Within DFT (LDA), Sn4Se3S in Cm (remark: doubtful: it includes the strain energy of another functional's geometry) is found to have a mixing enthalpy with respect to Cmcm SnSe and Cmcm SnS of 5.196 meV atom⁻¹. Within DFT (LDA), Sn$_4$SeS$_3$ in Cm (remark: doubtful: it includes the strain energy of another functional's geometry) is found to have a mixing enthalpy with respect to Cmcm SnSe and Cmcm SnS of 7.426 meV atom⁻¹.